DFT results

| formula | space group | case | method | remark | result | observed |
|---|---|---|---|---|---|---|
| ZrTiSi4 | Pm | - | MACE-MPA-0 (machine-learned potential) | - | atomic volume 15.5 Å³/atom | - |
| wurtzite HgTe | P63mc | (10-10) surface, 12.0 Å film | revPBE | - | ionization potential 4.74 eV | HgTe (F-43m): ionisation energy 5.5 eV (photoelectric threshold) |
| CuPt-ordered In0.5Ga0.5As | R3m, rhombohedral | Hg_In defect, 1 of 7 replaced | DFT (PBE) | - | substitution energy 1.19 eV | - |
| In5GaSe6 | - | ultrathin sheet | DFT (PBEsol) | doubtful | conduction band minimum below the vacuum level 4.31 eV | - |
| Pt2Pd3 | C2/m, monoclinic | - | EAM (force field) | - | frequency of the lowest Γ-point optical mode (negative values denote imaginary frequencies) 84.01 cm⁻¹ | - |
| Sb4Se3SI4 | Pm, monoclinic | - | PET-OMat-S+D3(BJ) (machine-learned potential) | - | atomic volume 30.3 Å³/atom | - |
| (11-20) ordered Mg0.5Zn0.5Te surface | R3m, rhombohedral | t_film = 6.6 Å | DFT (PBEsol) | - | surface formation energy 0.35 J m-2 | - |
| Cs2LaYZn2Te6 | C2/m, monoclinic | - | optB86b-vdW | doubtful: it includes the strain energy of another functional's geometry | excess enthalpy over a mechanical mixture of Cmcm CsLaZnTe3 and Cmcm CsYZnTe3 0.573 meV/atom | - |
| A15 Zr3Sn | - | Y_Zr defect, 1 of 24 replaced | WC | - | N(E) within ~0.4 eV of E_F 1.224 states/eV per atom | - |
| Cs2RbTaO8 | I-42m, tetragonal | N_O defect (7-fold site), 1 of 16 replaced | DFT-LDA | - | calculated max. energy gap near E_F 1.809 eV; calculated highest occupied to lowest unoccupied eigenvalue gap 1.057 eV | - |
| LaLuS3 | P21/m, monoclinic | - | HSE06@PBE | - | calculated energy band gap 2.85 eV | - |
| khatyrkite (Al2Cu) | - | - | revPBE | - | N(E) within ~0.4 eV of E_F 0.349 states/eV per atom | - |